At the DFT (PBEsol) level, a neutral Sb-on-In antisite (site 2 of 4) in In2PSb (P1) (32-atom cell, from the pure elements) (remark: doubtful) shows a defect formation energy of 1.35 eV.
At the DFT (r2SCAN) level, a neutral La-on-Cd antisite defect in CdCsLaTe3 (Cmcm) (36-atom supercell, elemental reference states) shows a defect formation energy of -0.62 eV.
At the optB88-vdW level, a neutral Mo vacancy (next to 1 Mo, 4 Ta and 3 W) in Mo4Ta3W2 (P-3m1) (36-atom supercell, elemental reference states) (remark: doubtful: it includes the strain energy of another functional's geometry) shows a defect formation energy of 3.76 eV.
According to SevenNet-0 (machine-learned potential), a neutral O vacancy (5-fold site) in Na4O5U (I4/m) (40-atom supercell, elemental reference states) has a defect formation energy of 4.27 eV.
At the hybrid DFT (HSE06) level, a neutral C vacancy (next to 1 Ge and 3 Sn) in ordered Sn0.5Ge1.5C (P3m1) (24-atom supercell, elemental reference states) (remark: doubtful: it includes the strain energy of another functional's geometry) shows a defect formation energy of -0.35 eV.
According to r²SCAN+rVV10, a neutral Br vacancy (next to 3 Fe) in Br4FeMn (R-3m) (24-atom supercell, elemental reference states) (remark: doubtful: the cell, or its vacuum, may be too small for this result) has a defect formation energy of 2.28 eV.
At the MACE-MPA-0 (machine-learned potential) level, a neutral Si interstitial in CaZn4Si3 (P4/mmm) (32-atom cell, from the pure elements) shows a defect formation energy of 2.37 eV.
According to DFT (PBEsol), a neutral O vacancy (next to 1 Mn and 2 Ti) in TiMnO4 (Cccm) (36-atom cell, from the pure elements) has a defect formation energy of 3.21 eV.
At the hybrid DFT (HSE06) level, a neutral Zr vacancy (11-fold site) in Zr6PtGe2 (P31m) (27-atom cell, from the pure elements) (remark: doubtful: it includes the strain energy of another functional's geometry) shows a defect formation energy of 3.56 eV.
At the DFT (r2SCAN) level, a neutral Na-on-Sn antisite defect in Br6MnNa2Sn (R3) (40-atom supercell, elemental reference states) shows a defect formation energy of -1.46 eV.
According to hybrid DFT (HSE06), a neutral Y-on-Ir antisite defect in Ir3VY2 (R-3m) (24-atom supercell, elemental reference states) (remark: doubtful: it includes the strain energy of another functional's geometry) has a defect formation energy of 3.68 eV.
According to optPBE-vdW, a neutral Zn vacancy in Pd3CuZn (Cmcm) (30-atom cell, from the pure elements) (remark: doubtful: it includes the strain energy of another functional's geometry) has a defect formation energy of 2.06 eV.
At the MACE-MPA-0 (machine-learned potential) level, a neutral In vacancy (site 1 of 2) in Co3In2Ni3 (Amm2) (32-atom supercell, elemental reference states) shows a defect formation energy of 2.41 eV.
According to hybrid DFT (HSE06), a neutral Y-on-Sc antisite defect (site 1 of 3) in InN6Sc3Y2 (C2) (36-atom supercell, elemental reference states) (remark: doubtful: it includes the strain energy of another functional's geometry) has a defect formation energy of 0.48 eV.
According to DFT (r2SCAN), a neutral Bi vacancy (site 1 of 2) in BaBi4Cl2O6 (I4/mmm) (26-atom supercell, elemental reference states) (remark: doubtful: it includes the strain energy of another functional's geometry) has a defect formation energy of 5.01 eV.
According to DFT (PBEsol), a neutral Ni-on-Nb antisite defect in NbNi5 (F-43m) (24-atom supercell, Nb-rich conditions) has a defect formation energy of 3.53 eV.
According to DFT (r2SCAN), a neutral C interstitial in HfNiZn11 (P-1) (26-atom cell, from the pure elements) has a defect formation energy of 1.65 eV.
At the hybrid DFT (HSE06) level, a neutral Al vacancy in Ag5Al (P4/mmm) (24-atom supercell, Ag-rich conditions) (remark: doubtful: it includes the strain energy of another functional's geometry) shows a defect formation energy of 0.61 eV.
At the r²SCAN+D3(BJ) level, a neutral Sc vacancy (8-fold site) in Sc4Rh2CuZn (R-3m) (32-atom cell, from the pure elements) shows a defect formation energy of 2.55 eV.
According to DFT (r2SCAN), a neutral Fe vacancy in Ti2FeIr (P4/mmm) (32-atom cell, from the pure elements) has a defect formation energy of 1.39 eV.
At the PET-MAD-S 1.6 (machine-learned potential) level, a neutral Sn vacancy (site 3 of 4) in La2MgSn9 (P4/mmm) (24-atom supercell, elemental reference states) shows a defect formation energy of 0.57 eV.
At the rVV10 level, a neutral W vacancy (site 1 of 3) in MoS3Te5W3 (P1) (24-atom supercell, elemental reference states) shows a defect formation energy of 2.25 eV.
According to hybrid DFT (HSE06), a neutral Sn-on-Pt antisite defect (site 3 of 3) in Ga3Pt4SnSr2 (P-4m2) (30-atom supercell, elemental reference states) (remark: doubtful: it includes the strain energy of another functional's geometry) has a defect formation energy of 1.68 eV.
At the DFT (r2SCAN) level, a neutral Ti-on-vanadium antisite defect (site 2 of 2) in O6TaTiV2 (R3) (40-atom supercell, elemental reference states) (remark: doubtful) shows a defect formation energy of -1.06 eV.
According to PET-OMat-S (machine-learned potential), a neutral Hf-on-Fe antisite in Hf3Fe2In (P4/mmm) (24-atom cell, from the pure elements) has a defect formation energy of 2.60 eV.
At the DFT (r2SCAN) level, a neutral Mg vacancy (12-fold site) in Mg8LaZn4 (I4/mmm) (52-atom cell, from the pure elements) (remark: doubtful) shows a defect formation energy of 1.37 eV.
At the hybrid DFT (HSE06) level, a neutral O interstitial in Br2H4MgO2 (C2/m) (27-atom supercell, elemental reference states) (remark: doubtful: it includes the strain energy of another functional's geometry) shows a defect formation energy of 0.97 eV.
According to PET-OMat-S (machine-learned potential), a neutral Y vacancy in Y2FeAl4Ge2 (I4/mmm) (36-atom cell, from the pure elements) has a defect formation energy of 3.29 eV.
At the WC level, a neutral Hg vacancy in CdHgS4Zn2 (P-42m) (32-atom supercell, elemental reference states) (remark: doubtful: it includes the strain energy of another functional's geometry) shows a defect formation energy of 3.11 eV.
At the DFT (LDA) level, a neutral Hf vacancy in Mg2HfO4 (Fd-3m) (28-atom cell, from the pure elements) (remark: doubtful: it includes the strain energy of another functional's geometry) shows a defect formation energy of 14.53 eV.
At the hybrid DFT (HSE06) level, a neutral W vacancy (site 3 of 3) in C3Mo2NbW3 (P3m1) (36-atom supercell, elemental reference states) (remark: doubtful: it includes the strain energy of another functional's geometry) shows a defect formation energy of 2.52 eV.
According to DFT (LDA), a neutral As-on-Sc antisite defect (5-fold site) in As3Sc10Se3 (P-62m) (32-atom supercell, elemental reference states) (remark: doubtful: it includes the strain energy of another functional's geometry) has a defect formation energy of -0.12 eV.